Task: estimate the r²SCAN result for the (001) VCoAs surface (#62) (3.4 Å thick).
Answer: electronic density of states near the Fermi level (within about 0.2 eV) 0.975 states/eV per atom, degree of spin polarisation around E_F -9.57 % and largest local spin magnetic moment μ_spin 1.260 μB